First-principles data

- Ca2ZrSnO6 (space group P4/mmm): AM05 average electron effective mass 0.33 m₀
- KZnF3 fluoroperovskite: GGA-PBE average electron effective mass 0.43 m₀
- TiO2 (space group P3221), -1.6% uniaxial strain along [1-100]: GFN1-xTB (tight binding) average electron effective mass 2.07 m₀; vs measured: unstrained TiO2 (anatase, I41/amd): electron mass 1 m_e (approximate)
- ScTaO4 (space group P21/c), -3.6% biaxial strain parallel to (001): GGA-PBE (remark: doubtful) average electron effective mass 1.70 m₀
- GeSiS4 (space group I-4), +2% biaxial strain parallel to (001): GGA-PBEsol average electron effective mass 0.92 m₀
- rock-salt AgCl (space group Fm-3m), +0.8% biaxial strain in the (111) plane: GGA-PBE average electron effective mass 0.27 m₀; vs measured: unstrained AgCl (Fm-3m): electron mass 0.43 m_e (polaron)
- HfTi2SiO8 (space group Pm), +3% uniaxial strain along [010]: GLLB-SC average electron effective mass 1.68 m₀
- laffittite (AgHgAsS3), -3% biaxial strain parallel to (001): r²SCAN average electron effective mass 1.08 m₀
- BaSr2Ti3O9 (space group P-3m1), (0001) in-plane biaxial strain of +2%, no out-of-plane cell relaxation: GGA-PBE average electron effective mass 0.61 m₀
- elpasolite Rb2NaAlF6 (space group Fm-3m): GGA-PBE average electron effective mass 0.50 m₀
- Ga4TeSeS2, sheet: LDA average electron effective mass 0.19 m₀
- BaSnO2 (space group P4mm): GGA-PBE average electron effective mass 0.45 m₀
- Lu2Si2O7 (space group C2/m): optB88-vdW average electron effective mass 0.48 m₀
- MgSn5O6 (space group P4mm): PBE+D3(BJ) average electron effective mass 0.35 m₀
- NaInPI (space group R3m): r²SCAN average electron effective mass 0.38 m₀
- elpasolite Cs2KInF6, under +1.5% shear between [110] and [001]: GGA-PBE average electron effective mass 0.57 m₀